Simulation summary

## bixbyite In2O3, zinc substitutional on indium adjacent to a silicon substitutional on indium (Zn_{In}–Si_{In})
HSE06 results
remark: the host may rearrange around Si_In–Zn_In(+2)
transition level above valence band (+2/+1): 0.36 eV
transition level below conduction band (+2/+1): 2.24 eV

## Ge3SeS2 (P21/m, #11), selenium on the germanium site (Se_{Ge}), site multiplicity 2, Wyckoff letter e, coordinates 0.34 0.25 0.83
r²SCAN+rVV10 with HSE06 band edges results
remark: further charges may be stable
transition level above valence band (0/-2): 0.24 eV
transition level below conduction band (0/-2): 0.66 eV

## 2H-WSe2, boron substitutional on selenium (B_{Se}), in the growth environment that most promotes this defect
r²SCAN+rVV10 with HSE06 band edges results
formation energy with Fermi level at valence band top (charge -1): 3.42 eV

## Dy3CuGeSe7 (P63, #173), nickel substitutional on copper (Ni_{Cu}), in the growth environment that most promotes this defect
r²SCAN with HSE06 band edges results
formation energy with Fermi level in mid gap: 0.93 eV